When the Mg-Hf-Ti compound MgHfTi (P4/nmm, tetragonal) is calculated with DFT-r2SCAN, the maximum ρλ over the transport axes is 75.1 ×10⁻¹⁶ Ω m².

We ran DFT-r2SCAN on the La-Rh-Zn compound La2RhZn5 (Cmcm, orthorhombic) and found that its maximum ρλ over the transport axes is 32.2 ×10⁻¹⁶ Ω m².

When the Y-Rh-Zn compound Y2RhZn16 (R3m, rhombohedral) is calculated with DFT-r2SCAN, the maximum ρλ over the transport axes is 23.0 ×10⁻¹⁶ Ω m².

We ran DFT-r2SCAN on MgZr2Ta (Pmmm) and found that its maximum ρλ over the transport axes is 18.8 ×10⁻¹⁶ Ω m².

We ran DFT-r2SCAN on the Ni-Rh compound NiRh (C2/m, monoclinic) and found that its maximum ρλ over the transport axes is 7.48 ×10⁻¹⁶ Ω m² and its spin polarization of the current is -11 %.

When the Sc-Mn-In compound Sc2MnIn (P4/mmm, tetragonal) is calculated with DFT-r2SCAN, the maximum ρλ over the transport axes is 21.7 ×10⁻¹⁶ Ω m² and the spin polarization of the current is 36 %.

When the Co-Rh-Ir compound Co2Rh9Ir (P4/mmm, tetragonal) is calculated with DFT-r2SCAN, the maximum ρλ over the transport axes is 16.1 ×10⁻¹⁶ Ω m².

We ran r2SCAN+rVV10 on La5Bi2Sb2 (Cmce) and found that its maximum ρλ over the transport axes is 46.3 ×10⁻¹⁶ Ω m² and its spin polarization of the current is 12 %.

When the Cr-Fe-Pd compound CrFe3Pd6 (P21/m, monoclinic) is calculated with DFT-r2SCAN, the maximum ρλ over the transport axes is 27.1 ×10⁻¹⁶ Ω m² and the spin polarization of the current is 71 %.

When tin selenide (Fmm2, orthorhombic) is calculated with r2SCAN+rVV10, the maximum ρλ over the transport axes is 349 ×10⁻¹⁶ Ω m².

We ran DFT-r2SCAN on Ta12Sn3As (tantalum tin arsenide) (Pmmm, orthorhombic) and found that its maximum ρλ over the transport axes is 15.8 ×10⁻¹⁶ Ω m².

When the Co-Ni-Pt compound CoNiPt (I4mm, tetragonal) is calculated with DFT-r2SCAN, the maximum ρλ over the transport axes is 12.8 ×10⁻¹⁶ Ω m² and the spin polarization of the current is 47 %.

When the Ba-Ag-Zn-Ga compound BaAg2ZnGa (Imm2, orthorhombic) is calculated with DFT-r2SCAN, the maximum ρλ over the transport axes is 28.5 ×10⁻¹⁶ Ω m².

We ran DFT-r2SCAN on Sr2NiAl4Ge2 (strontium nickel aluminum germanide) (I4/mmm, tetragonal) and found that its maximum ρλ over the transport axes is 142 ×10⁻¹⁶ Ω m².

When the Ba-Sr-Pd compound Ba2SrPd9 (R-3m, rhombohedral) is calculated with DFT-r2SCAN, the maximum ρλ over the transport axes is 35.3 ×10⁻¹⁶ Ω m² and the spin polarization of the current is -6 %.

When Nb3AuC (niobium gold carbide) (Cmcm, orthorhombic) is calculated with DFT-r2SCAN, the maximum ρλ over the transport axes is 26.9 ×10⁻¹⁶ Ω m².

We ran DFT-r2SCAN on YRh5Sb2 (yttrium rhodium antimonide) (Immm, orthorhombic) and found that its maximum ρλ over the transport axes is 23.2 ×10⁻¹⁶ Ω m².

We ran DFT-r2SCAN on MnCrNbTe4 (manganese chromium niobium telluride) (Cm, monoclinic) and found that its maximum ρλ over the transport axes is 305 ×10⁻¹⁶ Ω m².

We ran DFT-r2SCAN on Sc6GaS4 (Cmcm) and found that its maximum ρλ over the transport axes is 38.2 ×10⁻¹⁶ Ω m².

We ran DFT-r2SCAN on the Ti-Pd-Zn compound Ti2Pd2Zn (P4/mbm, tetragonal) and found that its maximum ρλ over the transport axes is 26.2 ×10⁻¹⁶ Ω m².

We ran DFT-r2SCAN on Ba3LaSb2O9 (P-3m1, trigonal) and found that its maximum ρλ over the transport axes is 558 ×10⁻¹⁶ Ω m².

When the Ti-Pt-Sn compound TiPt12Sn3 (P4/mmm, tetragonal) is calculated with DFT-r2SCAN, the maximum ρλ over the transport axes is 45.6 ×10⁻¹⁶ Ω m².

We ran DFT-r2SCAN on ordered Ba0.5Sr0.25Ca0.25 (Pmmm, orthorhombic) and found that its maximum ρλ over the transport axes is 51.8 ×10⁻¹⁶ Ω m² and its spin polarization of the current is 6 %.

When the Ti-Rh-Al compound TiRh2Al8 (Immm, orthorhombic) is calculated with DFT-r2SCAN, the maximum ρλ over the transport axes is 45.0 ×10⁻¹⁶ Ω m².